DFT results

HSE06//r2SCAN+rVV10 run on HCl-dosed β-Si3N4(0001) with 6.0 nm⁻² NH2 and 6.0 nm⁻² NH, at HCl coverage 1.3 nm⁻², removal of one surface atom as NH3(g), 1.50 nm² cell (remark: not checked against measurements; an upper bound) finished: energy required for removal at the least strongly held site found, any ligands being taken from the surface = 0.67 eV